Computed values

| Compound | Symmetry | System | Functional | Remark | Result | measured |
|---|---|---|---|---|---|---|
| CsK2F3 | P-3m1 | - | DD-RSH-CAM | - | calculated energy gap 11.6 eV | - |
| trigonal AcHgO6I | P312 | +3% (0001) biaxial strain | r²SCAN+D3(BJ) | - | total energy per atom referenced to zero strain 18.22 meV per atom; average in-plane stress (tensile positive) 6.215 GPa | - |
| tetragonal Ni-Pt-Au compound NiPtAu8 | P4/m | - | vdW-DF | - | V/N 18 A^3/atom | - |
| β-ZnMoO4 | - | - | r2SCAN meta-GGA | - | formation enthalpy -2.0 eV atom⁻¹ | ZnMoO4 (P-1): formation enthalpy = -1139.7 kJ/mol, or -1.9687 eV/atom |
| orthorhombic ordered In0.25Ga0.5Al0.25Sb | Amm2 | -1% (100) biaxial strain | r2SCAN meta-GGA | - | cell parameter a 4.447 Å; lattice parameter b 8.747 Å; c 12.39 Å; ρ 5.295 g/cc; average nearest-neighbor distance 2.667 Å; shortest Al nearest-neighbour distance 2.666 Å | - |
| cubic francium rubidium titanium chloride (FrRbTiCl6) | F-43m | - | DFT (PBEsol) | - | min. optical phonon freq. at Γ (imag. as negative) 41.27 1/cm; ε∞ (isotropic average) 3.332; isotropically averaged refractive index n(λ → ∞) 1.825; optical birefringence (extraordinary minus ordinary) 0.000 | - |
| rhombohedral lanthanum gold oxide (LaAuO2) | R-3m | +0.5% (0001) biaxial strain | BLYP | - | total energy per atom referenced to zero strain 0.486 meV per atom; average in-plane stress (tensile positive) 0.732 GPa | - |
| rhombohedral ordered Ge0.5Si3.5C | R3m | at 6 GPa | r2SCAN meta-GGA | - | N(E) within ~0.2 eV of EF 0.085 states/eV per atom | - |
| orthorhombic AlAuOSe | Cmme | - | rev-vdW-DF2 | doubtful: it includes the strain energy of another functional's geometry | formation enthalpy -1.0 eV atom⁻¹ | - |
| monoclinic Ag2CdSiSe3Te | Cm | -1.5% (100) biaxial strain | PET-OMAD-S (machine-learned potential) | - | min. optical phonon freq. at Γ (imag. as negative) 27.72 1/cm | - |
| monoclinic PbMg3TeSSe2 | Cm | - | DFT (PBEsol) | - | bulk elastic modulus 33 GPa | - |
| KLiO | Cmce | - | DD-RSH-CAM | - | calculated Eg^dir 6.242 eV | - |
| rhombohedral cadmium gallium bismuth telluride (CdGa4Bi4Te) | R3m | +1.5% (11-20) biaxial strain | r2SCAN meta-GGA | - | perpendicular strain ε⊥ along the (11-20) normal -0.989 % | - |
| Hg5MnSe2Te4 | P3m1 | - | MACE-MPA-0 (machine-learned potential) | not the ground state | bulk elastic modulus 40 GPa | - |
| rhombohedral ordered MgS0.5Te0.5 | R3m | - | DSH | - | calculated energy gap 2.9 eV | - |
| Ni6In5Sn | R32 | +1.5% shear strain between [0001] and [1-100] | AM05 | - | N(E) within ~0.4 eV of EF 0.544 states/eV per atom | - |
| TiAl3-type VPt3 | - | +0.75% strain applied along the [110] axis | PET-OMat-S (machine-learned potential) | - | total energy per atom referenced to zero strain 0.733 meV per atom; σ_uniaxial (tensile > 0) 2.046 GPa | - |
| triclinic Na3InI2Cl4 | P-1 | - | r2SCAN meta-GGA | - | ε∞ (isotropic average) 3.058; isotropically averaged refractive index n(λ → ∞) 1.749 | - |
| ZnCd4Se5 | I-4 | - | PET-OMAD-S (machine-learned potential) | - | min. optical phonon freq. at Γ (imag. as negative) 48.58 1/cm | - |
| tetragonal Al2GeS | I-42d | -1.5% biaxial strain in (110), no Poisson relaxation | HSE06 hybrid DFT | - | calculated Eg^dir 2.044 eV; total energy per atom referenced to zero strain 5.342 meV per atom; average in-plane stress (tensile positive) -2.677 GPa | - |
| monoclinic ordered MoTe0.25S0.25Se1.5 | Cm | - | rVV10 | - | formation enthalpy -0.6 eV atom⁻¹ | - |
| monoclinic strontium aluminum oxide (Sr2Al2O5) | C2/m | - | r2SCAN meta-GGA | - | mean distance d_avg of the 6 nearest atoms from the Al site 2.022 Å | - |
| orthorhombic Au-Ag compound Au3Ag4 | Immm | +1.2% strain applied along the [010] axis | MACE-MPA-0 (machine-learned potential) | - | V/N 18 A^3/atom | - |
| MnRh2Al3 | P4/mmm | - | PBEsol+DMFT | - | largest long-lived d-shell local moment in the paramagnetic state 2.420 Bohr magnetons; largest unscreened (instantaneous) d-shell local moment 2.873 Bohr magnetons | - |